(111) NaCaPd$_2$P$_2$ surface in Pmc2$_1$ / r2SCAN / surface energy σ 0.94 J m-2
Sc$_6$TeO$_{12}$ in R$\bar{3}$ / HSE06 / computed band-gap energy 5.41 eV
Rh4LaCsAs4 in P4mm / r2SCAN+rVV10 / mean atomic volume 21.4 Å³/atom
SnSe, doped with 10^20.1 cm⁻³ Na, grown at 500 °C with anion share 1 / HSE (33% exact exchange) defect energies in mass action (remark: in holes, at the solubility limit) / log10 of the doping limit in cm⁻³ 19.62